LAK on r²SCAN geometries run on amorphous InGaZnO4 (cooled at 270 K/ps), O atom (bonded to 1 In and 3 Zn; to 2 In and 2 Zn without the defect; 3.21 Å from the defect) at an O vacancy holding two H (charge 0; as two H on metals; the missing O was bonded to 1 In, 1 Ga and 2 Zn; nearest metals Ga at 1.9 Å, Zn at 2.1 Å, Zn at 3.1 Å, In at 3.3 Å and In at 3.4 Å) (remark: such values missed their lab check; a learned potential made the glass; includes a lasting rearrangement of the glass) finished: C_Q (e²qQ/h) of ¹⁷O = 1.75 MHz